DFT results

At the HSE06 with spin–orbit coupling level, p-type carriers in CdBiS2Br (C2/m) shows a maximum power factor divided by relaxation time at 300 K of 19 ×10¹⁰ W/(m K² s), a maximum power factor divided by relaxation time at 600 K of 36 ×10¹⁰ W/(m K² s) and a maximum power factor divided by relaxation time at 900 K of 51 ×10¹⁰ W/(m K² s).
According to HSE06 with spin–orbit coupling, negative charge carriers (e⁻) in GaSe2 (P-1) has a largest ratio of power factor to scattering time at 300 K with a thermopower of at least 100 μV/K in magnitude of 3.8 ×10¹⁰ W/(m K² s) and a largest ratio of power factor to scattering time at 600 K with a thermopower of at least 100 μV/K in magnitude of 20 ×10¹⁰ W/(m K² s).
According to r2SCAN with spin–orbit coupling, p-type carriers in RuTaAs (F-43m) (remark: The undoped crystal's own electrons and holes change the coefficient by 10 μV/K or more up to 10¹⁹ per cm³ at 900 K, and the second set's often at heavier doping and lower temperature too. Those values hang on the gap, and on giving electrons and holes the same relaxation time. r2SCAN usually makes a gap too narrow. HSE06 gives these bands a gap of 1.32 eV) has a maximum power factor divided by relaxation time at 300 K of 23 ×10¹⁰ W/(m K² s), a maximum power factor divided by relaxation time at 600 K of 70 ×10¹⁰ W/(m K² s) and a maximum power factor divided by relaxation time at 900 K of 120 ×10¹⁰ W/(m K² s).
According to r2SCAN with spin–orbit coupling, negative charge carriers (e⁻) in ordered Sr0.8Ca0.2Te (I4/mmm) has a maximum power factor divided by relaxation time at 300 K of 9.8 ×10¹⁰ W/(m K² s), a maximum power factor divided by relaxation time at 600 K of 26 ×10¹⁰ W/(m K² s) and a maximum power factor divided by relaxation time at 900 K of 46 ×10¹⁰ W/(m K² s).